Simulation summary

[DFT-r2SCAN] LuCo2Ge2 (space group I4/mmm, No. 139), substitutional Ga impurity at the Ge site (Ga_{Ge}), 1 out of 10: substitution energy = 0.30 eV
[DFT-HSE06] HgPbGe4Se4Te2 (space group Cm) (remark: doubtful: it includes the strain energy of another functional's geometry): energy of mixing from PbGe2Se2Te and HgGe2Se2Te in the P3m1 structure = 7.937 meV/atom